First-principles data

## Si dangling bond with C, C, N back bonds plus an extra S, near the interface of nitrided SiO2 and 4H-SiC(11-20), interface 2, 0.7 Å inside the 4H-SiC
TASK results
remark: one site in one model; a lower structure may be missing; the same calculation in HSE06 missed its lab check
transition level above valence band of 4H-SiC (0/-1): 0.89 eV